Simulation summary

crystal, space group, case, method, "coherence fraction κC/κL at 300 K (HSE06 phonon BTE, one element's mass changed) [%]", "four-phonon scattering fraction for heat-carrying phonons at 300 K (BTE, HSE06, one element's mass changed) [%]", "MFP above which phonons carry half of the heat at 300 K (HSE06 Boltzmann transport, mass of one element altered) [nm]", "lattice thermal conductivity along the a axis at 300 K from the Boltzmann transport equation using HSE06, with the mass of one element altered [W m-1 K-1]", HSE06 phonon thermal conductivity in the b direction at 300 K from Boltzmann transport theory with one element's mass artificially altered [W m-1 K-1], HSE06 phonon thermal conductivity in the c direction at 300 K from the Boltzmann transport equation with the mass of one atomic species changed [W m-1 K-1]
CuGa₅Se₈, P-42m, "temperature: 300, mass of: Cu, mass: 107.9", "Boltzmann equation in the hybrid HSE06, with Cu's mass set to 107.9", 2.57, 9.1, 95.0, 5.68, 5.68, 3.30
SrPtO₃, Cmcm, "temperature: 300, mass of: Sr, mass: 40.1", "Boltzmann equation in the hybrid HSE06, with Sr's mass set to 40.1", 0.59, 3.9, 57.4, 56.92, 12.65, 23.68
Li₂MgSnS₄, I-4, "temperature: 300, mass of: Mg, mass: 112.0", "Boltzmann equation in the hybrid HSE06, with Mg's mass set to 112", 1.20, 9.6, 94.9, 6.53, 6.53, 9.31
CdAsP, Pna21, "temperature: 300, mass of: Cd, mass: 48.0", "Boltzmann equation in the hybrid HSE06, with Cd's mass set to 48", 0.93, 8.3, 195.7, 8.87, 8.21, 10.58
ordered Mg₀.₂Cd₀.₈S, I-4, "temperature: 300, mass of: Mg, mass: 112.4", "Boltzmann equation in the hybrid HSE06, with Mg's mass set to 112.4", 0.87, 24.1, 255.5, 16.32, 16.32, 14.35
ordered BeTe₀.₅Se₀.₅, I-42d, "temperature: 300, mass of: Be, mass: 22.0", "Boltzmann equation in the hybrid HSE06, with Be's mass set to 22", 0.00, 9.0, 228.5, 43.52, 43.52, 43.48
CuAl₃As₂Te₂, P-4m2, "temperature: 300, grain: 20, mass of: Te, mass: 79.0", "Boltzmann equation in the hybrid HSE06, with Te's mass set to 79", 0.51, 14.2, 98.4, 15.98, 15.98, 8.01
WTe3O12, P-1, "temperature: 300, grain: 20, mass of: O, mass: 64.0", "Boltzmann equation in the hybrid HSE06, with O's mass set to 64", 4.04, 4.1, 34.0, 13.48, 16.09, 13.07
SrB₄O₇, Pmn2₁, "temperature: 300, grain: 20, mass of: Sr, mass: 16.0", "Boltzmann equation in the hybrid HSE06, with Sr's mass set to 16", 2.08, 4.7, 61.1, 17.84, 23.19, 24.98
Ag₂O₃, Fdd2, "temperature: 300, mass of: O, mass: 108.0", "Boltzmann equation in the hybrid HSE06, with O's mass set to 108", 2.23, 4.1, 90.2, 11.82, 11.25, 6.14
stannite CuZn₂GaSe₄, I-42m, "temperature: 300, grain: 20, mass of: Se, mass: 127.6", "Boltzmann equation in the hybrid HSE06, with Se's mass set to 127.6", 1.44, 15.2, 152.0, 9.68, 9.68, 10.89
CuGaSeS, I2₁2₁2₁, "temperature: 300, mass of: Se, mass: 32.1", "Boltzmann equation in the hybrid HSE06, with Se's mass set to 32.1", 1.72, 14.8, 179.1, 7.98, 8.18, 8.80
monoclinic HfO₂, -, "temperature: 300, grain: 20, mass of: Hf, mass: 91.2", "Boltzmann equation in the hybrid HSE06, with Hf's mass set to 91.2", 3.59, 3.4, 30.6, 12.47, 13.07, 10.92
BaLa2ZnO5, I4/mcm, "temperature: 300, mass of: Ba, mass: 40.0", "Boltzmann equation in the hybrid HSE06, with Ba's mass set to 40", 23.38, 13.6, 12.3, 2.18, 2.18, 2.39
ordered Cd₀.₂₅Zn₀.₇₅O, P3m1, "temperature: 300, mass of: Cd, mass: 24.3", "Boltzmann equation in the hybrid HSE06, with Cd's mass set to 24.3", 0.83, 9.7, 62.2, 24.16, 24.16, 17.35
Mg2InTaO6, R3, "temperature: 300, mass of: Mg, mass: 137.3", "Boltzmann equation in the hybrid HSE06, with Mg's mass set to 137.3", 4.52, 5.8, 77.6, 7.48, 7.48, 8.16